{"compound": "Ga3RhEr2", "space_group": "Cm, monoclinic", "method": "r2SCAN+rVV10", "remark": "4f moments left out", "total magnetic moment per atom [μ_B/atom]": 0.00}
{"compound": "Al16Ni7SrO32", "space_group": "C2, monoclinic", "method": "r2SCAN+U", "total magnetic moment per atom [μ_B/atom]": 0.04}